Calculated properties

According to MACE-MPA-0 (machine-learned potential), ScLuO3 (space group R3c) has an energy relative to the R32 order of -12.56 meV/atom.